1. Zn$_4$SnS$_5$ (R-3m, No. 166): MACE-MPA-0 (machine-learned potential) lowest optical phonon at the zone centre (negative if imaginary) -60.86 cm⁻¹
2. PtCoAl (Pnma, No. 62): EAM (force field) lowest optical phonon at the zone centre (negative if imaginary) 53.61 cm⁻¹
3. Ag4Al5 (P-1): MACE-MPA-0 (machine-learned potential) lowest optical phonon at the zone centre (negative if imaginary) 61.24 cm⁻¹
4. NiGaSi$_2$O$_6$ (R3, No. 146): CHGNet 0.3.0 (machine-learned potential) lowest optical phonon at the zone centre (negative if imaginary) 153.8 cm⁻¹
5. Nb$_2$S$_5$ (Pmma, No. 51): MACE-MPA-0 (machine-learned potential) lowest optical phonon at the zone centre (negative if imaginary) -123.7 cm⁻¹
6. Ta4VCr5 (P4/mmm): MACE-MPA-0 (machine-learned potential) lowest optical phonon at the zone centre (negative if imaginary) 43.65 cm⁻¹
7. MgIrLi$_2$ (I4/mmm, No. 139): DFT (LDA) lowest optical phonon at the zone centre (negative if imaginary) 130.5 cm⁻¹
8. MgZnLa2In2 (Immm): DFT-PBEsol lowest optical phonon at the zone centre (negative if imaginary) 46.35 cm⁻¹
9. MgCd6Se5Te2 (R3m): PET-OMat-S (machine-learned potential) lowest optical phonon at the zone centre (negative if imaginary) 18.54 cm⁻¹
10. Gd2Pd6In (P-3m1): SevenNet-0 (machine-learned potential) lowest optical phonon at the zone centre (negative if imaginary) 54.69 cm⁻¹
11. Hg2Zn3SSe4 (R3m): Stillinger-Weber (force field) lowest optical phonon at the zone centre (negative if imaginary) 33.26 cm⁻¹
12. Pd2AuIn (P4/mmm): MACE-MPA-0 (machine-learned potential) lowest optical phonon at the zone centre (negative if imaginary) 84.33 cm⁻¹
13. YCu$_3$B$_2$ (P6/mmm, No. 191): DFT-PBEsol lowest optical phonon at the zone centre (negative if imaginary) 145.6 cm⁻¹
14. LaCuAuGa$_2$ (I-4m2, No. 119): PET-OMAD-S (machine-learned potential) lowest optical phonon at the zone centre (negative if imaginary) 31.16 cm⁻¹
15. C17H10FN3O2 (P-1), at 3 GPa: r2SCAN+D3(BJ) lowest optical phonon at the zone centre (negative if imaginary) 42.33 cm⁻¹
16. perovskite MgGeO$_3$ (Pnma, No. 62): rigid-ion Morse (force field) lowest optical phonon at the zone centre (negative if imaginary) 129.8 cm⁻¹
17. SnSiO$_4$ (Cmmm, No. 65): DFT-PBEsol lowest optical phonon at the zone centre (negative if imaginary) 135.0 cm⁻¹, mean electronic relative permittivity 4.078, long-wavelength refractive index (mean over directions) 2.019
18. ZrNbAl$_6$ (Amm2, No. 38): PET-MAD-S 1.6 (machine-learned potential) lowest optical phonon at the zone centre (negative if imaginary) 64.00 cm⁻¹
19. ScAlO$_3$ (R-3c, No. 167): WC lowest optical phonon at the zone centre (negative if imaginary) -206.6 cm⁻¹
20. PuPd$_3$C (Pm-3m, No. 221): DFT-r2SCAN (remark: doubtful) lowest optical phonon at the zone centre (negative if imaginary) -65.46 cm⁻¹
21. CsNa$_2$PSe$_4$ (I-42m, No. 121): PET-MAD-S 1.6+D3(BJ) (machine-learned potential) lowest optical phonon at the zone centre (negative if imaginary) 31.66 cm⁻¹
22. Ca2TiO4 (P4122): rigid-ion Morse (force field) lowest optical phonon at the zone centre (negative if imaginary) 105.3 cm⁻¹
23. NiAgIr$_3$ (Cm, No. 8): MACE-MPA-0 (machine-learned potential) lowest optical phonon at the zone centre (negative if imaginary) 82.57 cm⁻¹
24. NbRh2Co (Ama2): PET-OMat-S (machine-learned potential) lowest optical phonon at the zone centre (negative if imaginary) 102.5 cm⁻¹